First-principles data

According to r2SCAN, TiMoCo (space group Ima2) has a density of states N(E) averaged over approximately EF ± 0.2 eV of 0.991 states/eV per atom.

According to PBE, the (100) surface of TiSi (space group Cmmm) (5.4 Å film) has a density of states N(E) averaged over approximately EF ± 0.2 eV of 0.893 states/eV per atom.

At the PBE level, the (111) face of Cu3Au-type ScIr3 (11.2 Å film) shows a density of states N(E) averaged over approximately EF ± 0.2 eV of 1.032 states/eV per atom.

At the AM05 level, the (110) face of SrCaN (space group P2/m) (9.5 Å film) shows a density of states N(E) averaged over approximately EF ± 0.2 eV of 0.286 states/eV per atom.